When a C-on-Al substitution paired with a La-on-Al substitution in α-Al2O3 (defect charge -2, C1 point symmetry) is calculated with HSE06 at r2SCAN's lattice, the average distance between the defect C atom and 2 neighboring O atoms is 1.412 Å.